α-cristobalite SiO2(101) with 4.9 single silanols per nm², band of the bend of SH bonded to Mo (one mode per cell) at the reacting site after the step O-MoOCl3* + H2S → O-MoOCl2(SH)* + HCl (earlier: MoOCl4 binds at O-H and loses Cl as HCl), 1.6 nm² cell by r²SCAN+rVV10 (remark: not checked against measurements; the product may have lower forms; less sure, as it couples to atoms that were held) => per-cell infrared absorption intensity for light polarized normal to the surface 1.9 km/mol